{"formula": "MnCoRh2", "sg": "P4/mmm", "xc": "r²SCAN", "mean Mn Bader volume [Å3]": 10.1, "mean Co Bader volume [Å3]": 10.9, "mean Rh Bader volume [Å3]": 16.6}
{"formula": "MgFe4(PO4)4", "sg": "P1", "xc": "r2SCAN+U", "mean Mg Bader volume [Å3]": 5.3, "mean Fe Bader volume [Å3]": 10.9, "mean P Bader volume [Å3]": 2.8, "mean O Bader volume [Å3]": 17.2}